DFT results

We ran RPBE on a (10-10)-oriented ThPt6B2 surface in P6/mmm and found that its energy of adsorption of CH3 (GGA-RPBE) is 0.32 eV, its DFT-RPBE adsorption energy E_ads of C is 2.81 eV and its C adsorption energy minus CH3 adsorption energy (RPBE) is 2.48 eV. We ran DFT (r2SCAN) on HfFeSb in F-43m and found that its formation energy per atom is -0.3 eV per atom. When an atom of cadmium dislodged from its site in a GaSb lattice held at −2% strain is calculated with PBEsol Born-Oppenheimer dynamics, the minimum recoil energy for displacement is 5.45 eV. We ran DFT (r2SCAN) on CuPS3 in P42/mnm and found that its total magnetic moment per atom is 0.0 μB/atom. When Ca2PtIn in Fm-3m is calculated with DFT (PBE), the V/N is 25 Å³/atom. When ZnIn2Te2O10 in P-421m is calculated with HSE06+D3, the theoretical band-gap energy is 1.9 eV. When K3ThSbO6 in R-3c is calculated with DFT (r2SCAN), the mass per unit volume is 4.87 g/cc, the ΔE vs. competing phases is 166 meV/atom and the crystal binding energy relative to isolated atoms is 4.80 eV per atom. When v_O^0 in Ag3Mo2O8 in P-1 is calculated with DFT (r2SCAN), the M_tot(with vacancy) − M_tot(pristine) is 0.00 Bohr magnetons. When a (201)-oriented Th4Rh4PbSn surface in P4/m is calculated with RPBE, the DFT-RPBE adsorption energy E_ads of N is -0.91 eV. We ran DFT (r2SCAN) on a (01-12)-oriented Hf2VIr3 surface in R-3m (same facet, different termination) and found that its E_surf is 2.5 J/m². We ran DFT (r2SCAN) on CuCoO2 delafossite and found that its formation energy per atom is -1.1 eV per atom. We ran DFT (r2SCAN) on H_i in YAP (YAlO3) and found that its binding energy Eb of one inserted H atom is -3.53 eV, its relaxation volume of one H interstitial is 3.8 Å³ and its M_tot(host cell + one H atom) − M_tot(host cell) is 1 Bohr magnetons. When marcasite CoS2 is calculated with DFT (r2SCAN), the total magnetic moment per atom is 0.3 μB/atom. In the lab, CoS2 (pyrite, Pa-3) shows a saturation moment per atom of 0.27 μB. When the (211) surface of YPt in Pm-3m is calculated with DFT (r2SCAN), the E_vac − EF is 3.1 eV. When Ca3Ni8Ag in R-3m is calculated with a learned potential, on a structure that the potential relaxed and DFT didn't, the mean atomic volume of the structure optimised with a machine-learned potential and not with DFT is 15.17 Å³/atom, the ΔEf with both energy and relaxation from an ML potential instead of DFT is -0.107 eV per atom and the MLP-predicted formation energy with respect to competing phases for a structure relaxed by the MLP only, without DFT is 21 meV/atom. We ran r2SCAN+rVV10 on the (001) surface of ZrVP in Pnma and found that its E_surf is 2.6 J/m². We ran DFT (PBE) on YRu2Si2 in I4/mmm and found that its mass per unit volume is 6.89 g/cc, its ΔE vs. competing phases is -152 meV/atom, its crystal binding energy relative to isolated atoms is 6.26 eV per atom and its total density of states (TDOS) at EF is 0.48 per eV per atom. When LiYF4 in I41/a (gap: HSE06, wavelength: 589, thickness: 500) is calculated with DFT (r2SCAN), the theoretical Kane energy at the minimum direct band gap is 6.15 eV. When a (001)-oriented InOBr surface in Pmmn is calculated with band alignment in G0W0 (on r2SCAN's bands), the ionization energy (G0W0) is 8.84 eV and the electron affinity χ of the lowest-energy surface from G_0W_0 is 4.64 eV. When a (001)-oriented LiOsP surface in P4/nmm is calculated with r2SCAN+rVV10, the E_vac − EF is 2.7 eV. When Ba3Sc2O5Cl2 in I4/mmm is calculated with r2SCAN+rVV10, the total magnetic moment per atom is 0.0 μB/atom. When the Zr site in siliceous SSZ-35 (STF) with 0 Ge atoms is calculated with PBE-D4, the H2O binding energy is 85.9 kJ/mol, the CH3CN binding energy is 112 kJ/mol, the volumetric mass density is 1.75 g/cc and the diameter of the largest free sphere (Df) is 4.7 Å. We ran DFT (r2SCAN) on BaPd2Si in Cmcm and found that its formation energy per atom is -0.7 eV per atom. When Ca2Pt2Cd in Immm is calculated with DFT (r2SCAN), the mass per unit volume is 8.71 g/cc, the ΔE vs. competing phases is -25 meV/atom, the crystal binding energy relative to isolated atoms is 4.21 eV per atom and the total density of states (TDOS) at EF is 0.40 per eV per atom. When YbAu2 in Imma is calculated with r2SCAN+rVV10, the formation energy per atom is -0.8 eV per atom. We ran DFT (PBE) on a (100)-oriented La3Ge surface in Pm-3m (remark: perhaps lowered by a distortion) and found that its E_surf is 0.7 J/m². When a (001)-oriented HfNbSe surface in P4/nmm is calculated with r2SCAN+rVV10, the E_surf is 0.3 J/m². We ran HSE06, with the vacuum from r2SCAN+rVV10 on a (001)-oriented CsLiO surface in P4/nmm and found that its IP (HSE06) is 2.00 eV and its EA (HSE06, most stable surface) is -1.99 eV. We ran DFT (r2SCAN) on Li2Ca4O5 in P-3m1 and found that its V/N is 12 Å³/atom. We ran a learned potential, on slabs that it relaxed and DFT didn't on Mo4As in P4/nmm and found that its weighted surface energy ⟨γ⟩ from the Wulff construction (slabs optimised with an ML potential, not with DFT) is 1.32 J/m², its area fraction of the dominant facet family in the Wulff shape (MLIP-relaxed slabs, no DFT relaxation) is 64 %, its equilibrium morphology flatness from MLFF-optimised slabs without DFT re-optimisation is 3.35, its elongation of the equilibrium crystal shape from slabs relaxed with a machine-learned potential rather than DFT is 1 and its Wulff shape sphericity (MLIP-relaxed slabs, no DFT relaxation) is 0.72. When a (001)-oriented La2OsRhGe2 surface in P-4m2 is calculated with DFT (r2SCAN), the E_vac − EF is 2.0 eV. We ran DFT (r2SCAN) on a (101)-oriented BaSm2PtO5 surface in P4/mbm (remark: 4f levels left out) and found that its E_vac − E_VBM is 4.3 eV.